First-principles data

PBE0-D3(BJ) gives gaseous AlH2(CH2CHCH2) a shortest Al-C distance (centre to ligand) of 2.088 Å, a longest Al-C distance (centre to ligand) of 2.297 Å, a Al-H distance (centre to ligand) of 1.579 Å, an intrinsic atomic orbital charge on the central Al of 0.74 e and a Bader charge on the central Al of 2.23 e.

PBE0-D3(BJ) predicts that gaseous Al(iPrCp)3 has a shortest Al-C distance (centre to ligand) of 2.025 Å, a longest Al-C distance (centre to ligand) of 3.446 Å, an intrinsic atomic orbital charge on the central Al of 1.14 e and a Bader charge on the central Al of 2.29 e.

ωB97X-D3(BJ) gives gaseous AlMe2Ph⁺ (doublet, cation of: dimethyl(phenyl)aluminium) a shortest Al-C distance (center to ligand) of 1.925 Å, a longest Al-C distance (center to ligand) of 2.093 Å, a smallest C-Al-C angle of 111 degrees and a largest C-Al-C angle of 138 degrees.

ωB97X-D3(BJ) predicts that gaseous Al(C5Me5)Me2 (name: dimethyl(pentamethylcyclopentadienyl)aluminium) has a shortest Al-C distance (center to ligand) of 1.972 Å, a longest Al-C distance (center to ligand) of 2.284 Å, a C-Al-C angle of 109 degrees and a C-Al-C5Me5 angle of 126 degrees.